the reaction Ir(CH2CHCH2)(CO)3(g) + Al(C2H5)3(g) → IrAl(s) + 5/6 CH3CHCH2(g) + 13/4 C2H4(g) + 3 CO(g) + H2(g); ωB97M-V with measured sublimation enthalpies and rev-vdW-DF2's formation energy of the solid (remark: this method missed its lab check); ΔH_rxn(298 K) 1.31 eV
hydroxylated monoclinic HfO₂(1̄11) with terminal and bridging OH densities of 2.3 and 2.3 nm⁻² respectively, band of the bend of OH bonded to two Hf (mixed with the W-O stretch of O bonded to W; the highest in wavenumber of 4 such; one mode per cell) at the reacting site after the step O-H* + WF6 → O-WF5* + HF, 1.3 nm² per periodic cell; rev-vdW-DF2 (remark: not checked against measurements; the product may have lower forms); infrared intensity per cell for polarization perpendicular to the surface 1.6 km/mol
CaSnO₃ (structure type: defect pyrochlore), fully relaxed; PBEsol (remark: not checked against measurements; the defect-pyrochlore cell's phonons weren't tested); total energy with respect to the perovskite phase 1341.6 meV per formula unit
H interstitial near the amorphous Al₂O₃/amorphous InGa₃Zn₂O₈ interface, 1.9 Å inside a-Al₂O₃ from interface 1, coordinated by 1 O (q = +1) or 1 Ga (q = -1); HISS (remark: one site in one model; shallow levels aren't counted); Fermi-level-independent charge state in the band gap of amorphous InGa₃Zn₂O₈ 1 e
osmium in P6₃/mmc, substitutional Nb solute on the Os site at the (0001) deformation fault (I2); r2SCAN; Bader charge of Nb at the site nearest the fault plane 1.43 e; nearest-neighbour distance of Nb at the site closest to the fault plane 2.721 angstrom; niobium Bader net charge away from the fault (bulk-like site) 1.43 e; shortest bond length of Nb in the bulk-like region away from the fault 2.704 angstrom; defect relaxation volume away from the fault, in the bulk-like region 3.4 Å3
dissociation of adsorbed CH₃CHCHC into adsorbed CH₂CHCHC and H on Ru(0001); harmonic transition-state theory on RPBE//rev-vdW-DF2; log₁₀ of the forward rate constant k_f (s⁻¹) at 200 °C 8.3; log₁₀ of the forward rate constant k_f (s⁻¹) at 300 °C 9.0; log₁₀ of the forward rate constant k_f (s⁻¹) at 400 °C 9.5; lg(k_rev/s⁻¹) at 300 °C, site-normalised, unit coverages 6.3
silyl-transfer reaction TiCl₄ + Si₂H₆ → Ti(SiH₃)Cl₃ + SiH₃Cl in the gas phase; r2SCAN-D4//ωB97X-D3(BJ) (remark: not checked against measurements); enthalpy of reaction at 298 K 86.2 kJ mol⁻¹
a-Al₂O₃ with a surface OH coverage of 7.2 per nm², reaction O-H* + Ru(EtCp)(NC4H4) → O-Ru(EtCp)* + pyrrole (Ru(EtCp)(NC4H4) = (ethylcyclopentadienyl)(pyrrolyl)ruthenium), in-plane cell area 1.11 nm²; HSE06-D3(BJ)//r2SCAN+rVV10 (remark: r2SCAN+rVV10 missed its lab check on barriers; a lower path may exist; one patch of a glass that a learned potential made; the slab has a lower form); activation energy from the adsorbed state 1.93 eV; energy of the transition state with respect to the separated reactants -0.14 eV